Calculated properties

Within CCSD(T)//ωB97X-D3(BJ), the reaction of SnCl$_4$ with PH$_3$ to form Sn(PH$_2$)Cl$_3$ and HCl in the gas phase is found to have a reaction enthalpy at 298 K of 24.1 kJ/mol.
Within PW6B95-D3(BJ)//ωB97X-D3(BJ), the formation of Al(GeH$_2$Cl)(CH$_3$)$_2$ from Al(CH$_3$)$_2$Cl and GeH$_2$ via gas-phase insertion (remark: the bond is only partly broken in the product) is found to have a reaction enthalpy at 298 K of -114.8 kJ/mol.